First-principles data

1. CdZn3S3Te (#8), (010) surface, 5.9 Å thick layer: HSE12s ionization potential 6.3 eV